First-principles data

PBEsol run on EuZn11 [I4_1/amd], Au_Zn (site 1 of 3), 1 out of 22 finished: substitution energy = -0.60 eV
HSE06 run on PdTe2 [P-3m1], W_Pd, 1 out of 9 (remark: doubtful: a missing or small moment may come from starting with too little spin, or none) finished: substitution energy = 2.73 eV